Simulation summary

[GGA-PBEsol] Pb4SnSTe4 [I4/mmm], -2.4% uniaxial strain along [001]: volume = 31.0 Å³ per atom
[mBEEF] VMnCoPd [Pmmm], on the lattice of VMnCoNi (remark: doubtful): density of states within about 0.2 eV of the Fermi level = 0.597 states/eV per atom, mean Fermi velocity = 3.814 10⁵ m/s, spin polarisation near the Fermi level = -46.26 %, largest spin moment on one atom = 2.883 μB
[GGA-PBEsol] Fe6GaAl5 [Cmmm], moments aligned ferromagnetically: density of states within about 0.4 eV of the Fermi level = 1.132 states/eV per atom, spin polarisation near the Fermi level = -58.25 %, largest spin moment on one atom = 0.873 μB
[PET-MAD-S 1.6+D3(BJ) (machine-learned potential)] C6H4Br2O2S [Pc], under biaxial strain of +2% in the (001) plane: energy relative to the unstrained cell = 0.598 meV/atom, mean in-plane stress, positive in tension = 0.322 GPa
[HSE06+D3(BJ)] AlBN2 [P2_1/m]: density of states within about 0.2 eV of the Fermi level = 0.104 states/eV per atom
[r²SCAN] CdCuZn2O4 [P2/m], pressure: 12 GPa: longest distance from O to its first shell of neighbours = 2.300 Å, change in volume = -6.253 %
[rSCAN] AgGaO2 [Pna21], +1% biaxial strain in the (100) plane (remark: doubtful): hole mass (harmonic mean over directions) = 4.974 m_e
[GGA-PBEsol] LaIr2Al2 [I4/mmm]: density of states within about 0.2 eV of the Fermi level = 0.510 states/eV per atom, shear modulus (Hill average) = 55.54 GPa, Young's modulus (Hill average) = 145.2 GPa, elastic constant C11 = 201.8 GPa, elastic constant C12 = 104.4 GPa, elastic constant C13 = 85.45 GPa
[mBJ] Na2AgBiS4 [P4/n], P-4 ordering, 33% unlike pairs: hole mass (harmonic mean over directions) = 2.780 m_e
[LDA] Na2BeGeP2 [P3m1]: energy of formation = -0.38 eV per atom
[HSE06+D3] C10H10Cl2ZnN6O2 [P-1]: density = 1.983 g/cm³, mean distance to the nearest neighbour = 1.262 Å, lattice constant a = 3.590 Å, lattice constant b = 6.564 Å, lattice constant c = 14.04 Å, mean distance from the Zn site to its 6 nearest neighbours = 2.386 Å
[PBEsol+DMFT] PdAgCuO4 [Imma], under biaxial strain of -1% in the (001) plane: computed band gap = 0.00 eV